First-principles data

Formula, Space group, System, Functional, Remark, Result
TaW3Mo4Ru4Pt4, Immm, -, GGA-PBEsol, -, V/N 15 Å³/atom
Sc6GeTe5, C2/m, -, r²SCAN, -, V/N 25 Å³/atom
Pb2FeNbO6, Amm2, "neutral O monovacancy (next to 2 Fe), calculated in a cell of 30 atoms", GGA-PBEsol, not the ground state, "avg. 1NN radial relaxation around the defect (+ outward, − inward) 0.078 Å; greatest distance moved by any host atom 0.135 Å"
FeAl6, Cmcm, "As substituting for Al (site 3 of 3), 1 in 24", r²SCAN, -, energy of substitution 1.2 eV
Cu2CdSnTe4, I-42m, "Si replacing Cd, 1/4 substitution", r2SCAN+D3(BJ), -, computed E_LUMO − E_HOMO 0.000 eV
Nb4AlGeC2, P-6m2, -, rev-vdW-DF2, -, average DOS within approximately ±0.4 eV of the Fermi level 0.428 states/eV per atom
BaSr2Pd(001) surface, Cmcm, 15.5 Å slab, r2SCAN+SOC, -, average DOS within approximately ±0.2 eV of the Fermi level 0.703 states/eV per atom
YSi2, P6/mmm, "As substituting for Si, 6.25% As", BEEF-vdW, -, average DOS within approximately ±0.4 eV of the Fermi level 0.504 states/eV per atom
BaMg2MnSe4, P21/m, -, M06-2X, -, computed largest spacing between adjacent energy levels near the Fermi level 5.056 eV; computed E_LUMO − E_HOMO 5.056 eV; largest on-site spin moment 4.473 μ_B
In7GaSe5S3, Pm, "sheet, 1 layer", r2SCAN+rVV10, doubtful, CBM depth below vacuum 4.2 eV
TlInSe(100) surface, C2/m, 16.2 Å slab, DFT-LDA, -, workfunction 3.5 eV
Sr2RuGa3, P6_3/mmc, -, HSE, -, average DOS within approximately ±0.4 eV of the Fermi level 0.452 states/eV per atom
ordered Hf2.5Zr0.5Cu5, I4mm, -, GGA-PBEsol, -, computed band gap 0.0 eV
TiNbGaC, P6_3mc, "Al replacing Ga, doped with 12.5% aluminum", GGA-PBEsol, -, average DOS within approximately ±0.4 eV of the Fermi level 0.337 states/eV per atom
WCo, R-3m, -, MS0, -, magnetization M 0.8 μ_B/atom
RhNi3Pt, Cm, -, r²SCAN, -, spin polarization near the Fermi level -56.81 %; largest on-site spin moment 0.885 μ_B; alloy formation enthalpy from the I4/m parent compounds RhNi4 and RhPt4 -47.76 meV atom⁻¹
LuSn2, Cmcm, "(001) surface, 4.3 Å film", HSE12, -, workfunction 3.6 eV
PdAuAgSn2, P3m1, -, r²SCAN, -, a-axis length 4.541 Å; length of lattice vector c 5.775 Å; density 10.44 g cm⁻³; ⟨dNN⟩ 2.747 Å; average distance from Sn to its 6 nearest neighbors 2.843 Å
HfNi7As2(100) surface, I4/mmm, 7.4 Å slab, r²SCAN, -, computed band gap 0.0 eV
Cu7Ag, P-6m2, -, SCAN, -, average DOS within approximately ±0.4 eV of the Fermi level 0.326 states/eV per atom
iron metagermanate clinopyroxene(110) surface, -, 13.0 Å slab, vdW-DF, -, magnetization M 0.8 μ_B/atom
Ga5P2Sb3, R3m, "(11-20) surface, 6.2 Å film", HSE, doubtful: it includes the strain energy of another functional's geometry, surface energy σ 0.6 J m-2
ordered Hf0.5Ti0.5NbO4, Pm, "Se replacing O (site 1 of 8), 1/16 substitution", r²SCAN, -, energy of substitution 3.0 eV
K2MnGeF6(10-10) surface, R-3, 5.2 Å slab, HSE, -, ionization energy 4.8 eV